DFT results

Formula  Space group  Theory  Remark  Enthalpy of formation [eV per atom]
GaHLi  #166  DFT-LDA  doubtful: it includes the strain energy of another functional's geometry  -0.2